Calculated properties

Formula; Case; Functional; Remark; Result
bare C54-TiSi2(001) slab; "reaction C4H7O* → C3H7* + CO* at a full inhibitor layer of butanal (bound by butanal → C4H7O* + H*; 3.8 per nm²), 1.57 nm² cell"; transition-state theory on optB88-vdW//r²SCAN+rVV10; "r2SCAN+rVV10 missed its lab check on layers' densities and losses; the product can fall back, so it assumes a further step that takes 1 s; the products may lie far above their lowest places; the slab has a lower form; with estimated vibrations"; "log10(r_net / s⁻¹) per site at 150 °C, competing reactions neglected -13.0; log10(r_net / s⁻¹) per site at 250 °C, competing reactions neglected -10.5; log10(r_net / s⁻¹) per site at 350 °C, competing reactions neglected -8.8; log10(r_net / s⁻¹) per site at 450 °C, competing reactions neglected -7.6"
aminated monoclinic HfO2(001), with 3.8 bridging NH2 and 3.8 bridging OH per nm²; "reaction N-H* + HfCl4 → N-HfCl3* + HCl at a full inhibitor layer of aniline (bound by aniline + NH2* → C6H6N* + NH3; 3.8 per nm²), less one molecule per cell,, 1.06 nm² cell, gas at 10 Pa"; transition-state theory on optB88-vdW//r²SCAN+rVV10; "not checked against measurements; the slab has a lower form; with estimated vibrations"; "log10(r_net / s⁻¹) per site at 150 °C, competing reactions neglected -3.6; log10(r_net / s⁻¹) per site at 250 °C, competing reactions neglected -0.4; log10(r_net / s⁻¹) per site at 350 °C, competing reactions neglected 1.6"
bare Mo(110); "reaction MoO2Cl2 → MoO2Cl2* (between the inhibitors) at a full inhibitor layer of hexanethiol (bound by HexSH → C6H13S* + ½ H2; 5.9 per nm²), 1.54 nm² cell, gas at 10 Pa"; transition-state theory on r²SCAN+rVV10; "not checked against measurements; from a constrained structure, not a true saddle; other bonds change too; the inhibitors move aside, over an unknown barrier; the top may be a constrained point on the way into the layer; with estimated vibrations"; "log10(r_net / s⁻¹) per site at 250 °C, competing reactions neglected -12.9; log10(r_net / s⁻¹) per site at 400 °C, competing reactions neglected -10.1; log10(r_net / s⁻¹) per site at 550 °C, competing reactions neglected -8.3"
a-SiO2 slab with 4.1 surface OH per nm²; "reaction O-[C3H9Si]* + Ni(dmap)2 → O-Ni(dmap)* + [C3H9Si]dmap (Ni(dmap)2 = bis(1-dimethylamino-2-propoxo)nickel) at a full inhibitor layer of (dimethylamino)trimethylsilane (bound by SiMe3(NMe2) + H* → SiC3H9* + C2H7N; 2.8 per nm²), less one molecule per cell,, 1.45 nm² cell, gas at 10 Pa"; transition-state theory on rev-vdW-DF2//r²SCAN+rVV10; "not checked against measurements; its electronic state is in doubt; one patch of a glass that a learned potential made; the slab has a lower form; with estimated vibrations"; "log10(r_net / s⁻¹) per site at 150 °C, competing reactions neglected -31.3; log10(r_net / s⁻¹) per site at 250 °C, competing reactions neglected -26.4; log10(r_net / s⁻¹) per site at 350 °C, competing reactions neglected -23.0"